Calculated properties

ordered Ga₀.₅In₀.₅N (Cmmm, No. 65)
functional: PET-OMat-S (machine-learned potential)
volume: 11 Å³/atom